B2GP-PLYP-D3(BJ)//ωB97X-D3(BJ) gives the gas-phase dissociative ionization e⁻ + nHexNH2 → CH3CH2CH2CH2CH2CH2NH⁺ (rearranged) + H + 2 e⁻ (parent molecule: hexylamine) (remark: this method's mean absolute error is over its lab check's limit) an Eth (thermochemical, 0 K) of 9.23 eV.

CCSD(T)//ωB97X-D3(BJ) predicts that the capture of a free electron by vapor-phase GaF3(C2H4) with dissociation to GaF3⁻ + C2H4 (remark: not checked against measurements) has an Eth (thermochemical, 0 K) of -1.09 eV.